{"compound": "Hg3Re2O8S2", "space_group": "R-3m, rhombohedral", "system": "compare: mixture", "method": "RPBE", "RPBE equilibrium volume [Å³/atom]": 26.77, "formation energy computed using the RPBE functional [eV atom⁻¹]": -1.084}
{"compound": "CaSnF6", "space_group": "R-3, rhombohedral", "method": "DFT-r2SCAN", "crystal density [g/cm^3]": 3.32, "E_coh [eV atom⁻¹]": 4.65}
{"compound": "ThZnAs2", "space_group": "P3m1, trigonal", "method": "DFT-HSE06", "calculated band gap [eV]": 1.30}
{"compound": "orthorhombic YFeO3", "space_group": "Pnma, orthorhombic", "measured": "saturation magnetisation = 0.0105 T (orthoferrite, single crystal)", "method": "DFT-r2SCAN", "site magnetic moment (max.) [μ_B]": 3.80, "magnetization [T]": 0.00, "energy of the lowest non-ferromagnetic order relative to the ferromagnetic state [meV per magnetic atom]": -279}
{"compound": "double perovskite Ba2MnWO6", "space_group": "Fm-3m, cubic", "method": "DFT-HSE06", "net magnetization [Bohr magnetons per atom]": 0.00}
{"compound": "NaRuB2O6", "space_group": "Pmn21, orthorhombic", "method": "the learned potential PET-MAD, at its own relaxed structure and not DFT's", "equilibrium volume predicted by a machine-learned interatomic potential [Å³/atom]": 12.21, "MLFF-predicted E_form after MLFF relaxation [eV atom⁻¹]": -1.922, "MLIP energy above competing phases (MLIP-relaxed structures) [meV atom⁻¹]": 89}
{"compound": "Ta4B3C", "space_group": "Cmcm, orthorhombic", "method": "DFT-PBE", "atomic volume [Å³/atom]": 11.4}
{"compound": "La3SmAl2", "space_group": "P21/m, monoclinic", "method": "DFT-r2SCAN", "E_f [eV atom⁻¹]": -0.30}
{"compound": "MnPd3O4", "space_group": "P-43n, cubic", "method": "r²SCAN+U", "E_f [eV atom⁻¹]": -0.97}
{"compound": "Li2Cu2F7", "space_group": "Cc, monoclinic", "method": "DFT-r2SCAN", "crystal density [g/cm^3]": 3.59, "E_coh [eV atom⁻¹]": 3.79}
{"compound": "SrAs2O6", "space_group": "P-31m", "method": "DFT-HSE06", "atomic volume [Å³/atom]": 12.4}
{"compound": "Mg3Fe3O8", "space_group": "R-3m, rhombohedral", "method": "r²SCAN+U", "calculated band gap [eV]": 0.00}
{"compound": "SiB2O5", "space_group": "Cc, monoclinic", "method": "DFT-r2SCAN", "crystal density [g/cm^3]": 1.26, "energy above the convex hull of competing phases [meV atom⁻¹]": 84, "E_coh [eV atom⁻¹]": 6.55}
{"compound": "Hf2TiCo4NiB2", "space_group": "P4/mbm", "method": "DFT-r2SCAN", "crystal density [g/cm^3]": 10.17, "energy above the convex hull of competing phases [meV atom⁻¹]": 43, "E_coh [eV atom⁻¹]": 5.85, "N(EF) [per eV per atom]": 0.41}
{"compound": "V6NiSn", "space_group": "Pm-3, cubic", "method": "DFT-r2SCAN", "net magnetization [Bohr magnetons per atom]": 0.48}
{"compound": "Tl2SiF6", "space_group": "Fm-3m, cubic", "method": "r²SCAN0", "net magnetization [Bohr magnetons per atom]": 0.00}
{"compound": "clinopyroxene NaMnGe2O6", "method": "r²SCAN+U", "volume change upon sodium uptake relative to the sodium-free structure [%]": 8.1, "average voltage for complete sodium deintercalation [V]": 4.02, "average Na binding energy [eV atom⁻¹]": 4.02, "energy of the fully Na-extracted structure relative to competing phases [meV atom⁻¹]": 122, "average voltage for full Na extraction [V]": 4.02}
{"compound": "YV6Ge6", "space_group": "P6/mmm, hexagonal", "method": "DFT-r2SCAN", "E_f [eV atom⁻¹]": -0.47}
{"compound": "CrOF2", "space_group": "C2/c, monoclinic", "method": "r²SCAN+rVV10", "net magnetization [Bohr magnetons per atom]": 0.50}
{"compound": "PbNiCo3O8", "space_group": "C2/m", "method": "r²SCAN+U", "volume expansion upon Li insertion [%]": -0.9, "average open-circuit voltage (OCV) for Li insertion [V]": 3.92, "avg. E_bind of interstitial Li [eV atom⁻¹]": 3.92, "energy above competing phases after full Li insertion [meV atom⁻¹]": 62, "average Li insertion potential [V]": 3.92}
{"compound": "TmPtGa", "space_group": "P-62m, hexagonal", "method": "DFT-PBE", "E_f [eV atom⁻¹]": -1.10}
{"compound": "MnV2O7", "space_group": "C2", "system": "element: Mg", "method": "the filling of voids (a learned potential's choice of filling)", "moles of Mg atoms taken up per mole of host formula units": 1}
{"compound": "Ca2YN2", "space_group": "R-3m", "method": "DFT-r2SCAN", "calculated band gap [eV]": 0.00}
{"compound": "CoSbF6", "space_group": "P2", "method": "r²SCAN+U", "atomic volume [Å³/atom]": 11.8}